First-principles data

According to r2SCAN+rVV10 with HSE06 band edges, P-4m2 Ga2AsP(100) [zincblende (110)] on Pm-3m ScF3(110) has a band offset VBM(Ga2AsP) − VBM(ScF3) of 5.83 eV and a band offset CBM(Ga2AsP) − CBM(ScF3) of -1.21 eV.

According to r2SCAN+rVV10 with HSE06 band edges, P-4m2 Ga2AsP(112) [zincblende (110)] on Pca21 Bi2MoO6(100) has a band offset VBM(Ga2AsP) − VBM(Bi2MoO6) of 2.59 eV and a band offset CBM(Ga2AsP) − CBM(Bi2MoO6) of 1.31 eV.

At the r2SCAN+rVV10 level, the ZnSnAs2(101) (I-42d)/CdGeAs2(101) (I-42d) interface, coincidence cell 2 (remark: not checked against measurements) shows a band offset VBM(ZnSnAs2) − VBM(CdGeAs2) of 0.05 eV and a band offset CBM(ZnSnAs2) − CBM(CdGeAs2) of 0.21 eV.

At the r2SCAN+rVV10 with HSE06 band edges level, Ia-3 Lu2O3(110) on I-43d Bi4Si3O12(110) shows a band offset VBM(Lu2O3) − VBM(Bi4Si3O12) of 0.22 eV.

According to r2SCAN+rVV10 with HSE06 band edges, the Rb2HgO2(001) (I4/mmm)/La2O3(0001) (P-3m1) interface has a band offset VBM(Rb2HgO2) − VBM(La2O3) of 2.27 eV and a band offset CBM(Rb2HgO2) − CBM(La2O3) of 0.39 eV.

At the r2SCAN+rVV10 with HSE06 band edges level, F-43m AlP(110) on I4/mmm Bi2O2Se(103) shows a band offset VBM(AlP) − VBM(Bi2O2Se) of -0.15 eV.

According to r2SCAN+rVV10 with HSE06 band edges, the BaSe3(001) (P-42_1m)/La2Zr2O7(110) (Fd-3m) interface has a band offset VBM(BaSe3) − VBM(La2Zr2O7) of 1.26 eV and a band offset CBM(BaSe3) − CBM(La2Zr2O7) of -2.43 eV.

At the r2SCAN+rVV10 with HSE06 band edges level, P-3m1 SrMg2N2(10-11) on P-421m AgYTe2(001) shows a band offset VBM(SrMg2N2) − VBM(AgYTe2) of 0.25 eV and a band offset CBM(SrMg2N2) − CBM(AgYTe2) of 1.76 eV.

According to r2SCAN+rVV10 with HSE06 band edges, the AgInS2(101) (I-42d)/InGaSb2(100) (P-4m2) [zincblende (110)] interface has a band offset VBM(AgInS2) − VBM(InGaSb2) of -1.15 eV and a band offset CBM(AgInS2) − CBM(InGaSb2) of 0.19 eV.

At the r2SCAN+rVV10 with HSE06 band edges level, the LaOBr(001) (P4/nmm)/BaWO4(001) (I4_1/a) interface shows a band offset VBM(LaOBr) − VBM(BaWO4) of 0.74 eV and a band offset CBM(LaOBr) − CBM(BaWO4) of -0.45 eV.

At the r2SCAN+rVV10 with HSE06 band edges level, the PbF2(110) (Fm-3m)/SnSe(010) (Cmcm) interface shows a band offset VBM(PbF2) − VBM(SnSe) of -2.89 eV.

According to r2SCAN+rVV10 with dielectric-dependent hybrid r2SCAN band edges, the InAs(100) (F-43m)/ZnTe(100) (F-43m) interface, coincidence cell 2 has a band offset VBM(InAs) − VBM(ZnTe) of -0.03 eV.

At the r2SCAN+rVV10 with HSE06 band edges level, the CdP2(100) (Pna2_1)/ZrO2(100) (P4_2/nmc) interface shows a band offset VBM(CdP2) − VBM(ZrO2) of 2.73 eV and a band offset CBM(CdP2) − CBM(ZrO2) of -0.85 eV.

According to r2SCAN+rVV10 with HSE06 band edges, the Y2SiO5(11-1) (C2/c)/Al2Ge2O7(100) (C2/c) interface has a band offset VBM(Y2SiO5) − VBM(Al2Ge2O7) of 0.80 eV and a band offset CBM(Y2SiO5) − CBM(Al2Ge2O7) of 1.70 eV.

At the r2SCAN+rVV10 level, the InGaSb2(100) (P-4m2) [zincblende (110)]/CdSe(110) (F-43m) interface (remark: not checked against measurements) shows a band offset VBM(InGaSb2) − VBM(CdSe) of 1.37 eV and a band offset CBM(InGaSb2) − CBM(CdSe) of 0.31 eV.

According to r2SCAN+rVV10 with HSE06 band edges, the CaS(100) (Fm-3m)/PaOBr3(10-1) (C2/m) interface has a band offset VBM(CaS) − VBM(PaOBr3) of 1.87 eV and a band offset CBM(CaS) − CBM(PaOBr3) of 2.46 eV.